Calculated properties

At the r²SCAN level, the (100) Ga2 La1 Sc2 surface (space group I4/mmm) (6.6 Å film) shows a mean nearest-neighbour (NN) spacing of 2.763 angstrom, a z_max − z_min of the slab's atomic positions of 4.468 angstrom and a minimum distance between any two atoms of 2.457 angstrom.
At the PBEsol level, the (11-20) surface of SrRuAlO6 (space group P312) (10.0 Å film) shows a mean nearest-neighbour (NN) spacing of 1.889 angstrom, a z_max − z_min of the slab's atomic positions of 10.77 angstrom and a minimum distance between any two atoms of 1.666 angstrom.
At the HSE06 level, the (10-10) Cu2 Mg3 Rh1 surface (space group P-3m1) (15.2 Å film) shows a calculated band-gap energy of 0.0 eV.
According to r2SCAN+D3(BJ)-ATM, the neutral Ga vacancy (site 2 of 2) in Ga1 In1 N2 (space group Cc) (32-atom cell) has a total magnetization of the cell of 3 μ_B and a max. atomic spin moment ms of 0.640 μ_B.
According to PET-OMAD-S (machine-learned potential), Cd1 Pb1 Se4 Sn2 (space group Cccm) has an E_form of -0.5 eV atom⁻¹.
At the SevenNet-l3i5 (machine-learned potential) level, As5 La6 P1 (space group C2/m) shows an E_form of -1.6 eV atom⁻¹.
According to r²SCAN, As at the Sn position in Ca4 Sn2 Zn1 (space group R-3m) (1 in 8) (remark: doubtful: two programs disagree under PBEsol) has a total magnetization of the cell of 1 μ_B.
According to r²SCAN, Ta at the Nb position in L12 NbRu3 (1 in 8) has a substitution energy of -0.2 eV.
According to r2SCAN+SOC, Ga1 Ru3 Ti2 (space group P4/mmm) (remark: doubtful: it includes the strain energy of another functional's geometry) has an E_form of -0.7 eV atom⁻¹.
At the r2SCAN+SOC level, Sn at the Sb position (3-fold site) in Ba1 Sb3 (space group C2/m) (1 in 24) shows a D(E) averaged from about 0.4 eV below to about 0.4 eV above EF of 0.158 states/eV per atom.
At the EV93 level, a (110) film of Cu1 Sr2 (about 8 Å thick, with Pd for the outermost Cu) shows a D(E) averaged from about 0.2 eV below to about 0.2 eV above EF of 0.615 states/eV per atom.
According to rev-vdW-DF2, Mo at the W position in Co1 Si2 W1 Zr1 (space group I-4m2) (1 in 5) has a D(E) averaged from about 0.4 eV below to about 0.4 eV above EF of 0.899 states/eV per atom, an electron spin polarization in an energy window around EF of -17.52 %, a total magnetization of the cell of 5.261 μ_B and a max. atomic spin moment ms of 0.798 μ_B.
At the r2SCAN+rVV10 level, Mo at the Ga position in 2H-gallium monoarsenide (1 in 18) shows a total magnetization of the cell of 1 μ_B and a max. atomic spin moment ms of 0.768 μ_B.
According to SG4, S substituting for Sb (site 1 of 7) in In7GaAsSb7 (space group Cm) (1 in 21) (remark: doubtful: it includes the strain energy of another functional's geometry) has a substitution energy of -0.4 eV.
At the r²SCAN level, Zn at the Al position in Al1 As1 Ga1 P1 (space group Pmm2) (1 in 8) shows a cell parameter a of 3.928 angstrom, a lattice constant b of 3.933 angstrom, a c of 5.566 angstrom, an average nearest-neighbor distance at the 4-coordinate dopant site of 2.398 angstrom and a per-atom volume change ΔV/V0 of -0.243 %.
According to HSE06, Ga substituting for Al (5-fold site) in Ba2MgAl3Ge4 (space group C222) (1 in 9) has a D(E) averaged from about 0.4 eV below to about 0.4 eV above EF of 0.236 states/eV per atom.
At the PBEsol level, the (010) C1 Fe2 Sn2 Y2 surface (space group C2/m) (6.1 Å film) shows a D(E) averaged from about 0.2 eV below to about 0.2 eV above EF of 0.881 states/eV per atom, an electron spin polarization in an energy window around EF of 1.74 % and a max. atomic spin moment ms of 1.439 μ_B.
According to PET-MAD-S 1.6 (machine-learned potential), Al3BAs4 (space group Cm) has a cell volume per atom of 20 Å³/atom.
At the r²SCAN level, a neutral As antisite on the Al site (site 2 of 5) in Al5 As4 N1 (space group Cm) (50-atom cell, from the pure elements) shows a defect formation enthalpy ΔHf of 2.8 eV.
At the PBEsol level, the (010) Mo1 Ta2 W4 surface (space group Cm) (6.7 Å film) shows a D(E) averaged from about 0.2 eV below to about 0.2 eV above EF of 0.985 states/eV per atom.
According to LDA, the (11-20) surface of InAlBP3 (space group P3m1) (7.4 Å film) has a calculated smallest direct gap of 0.933 eV.
At the HSE06 level, the neutral Tl vacancy in F6 Ga1 Li1 Tl2 (space group P-3m1) (30-atom cell, from the pure elements) shows a defect formation enthalpy ΔHf of 3.4 eV.
According to HSE06, the (110) surface of TiRuRhAl (space group F-43m) (8.5 Å film) (remark: doubtful: it includes the strain energy of another functional's geometry) has a γ_surf of 2.8 J m-2.
According to TASK, the (110) disodium peroxide surface (space group Cmce) (10.7 Å film) has a VBM depth below vacuum of 3.0 eV.